DFT-HSE06 gives Al on Mg's site next to a vacancy of Mg in MgO (Fm-3m) (charge 0, spin 1/2, about Cs symmetry, nucleus: Mg with 6 O at 2.04 to 2.14 Å, 2.14 Å from the atom with the most spin, mean of 2 alike) (remark: HSE06, which gave the structure, may spread the hole too far; its structure isn't quite that of the measured centre; the isotropic part lacks core polarization) an isotropic hyperfine constant a(²⁵Mg) of 2.03 MHz and an axial component b of the ²⁵Mg hyperfine tensor (A_∥ = A_iso + 2b) of -0.23 MHz.